Calculations on MoSi2-type Hf2Cu [I4/mmm] with vdW-DF3-opt2 yield an a-axis length of 3.153 Å and a c-axis length of 11.049 Å. Experiment gives it a = 3.164, c = 11.153 Å (C11b).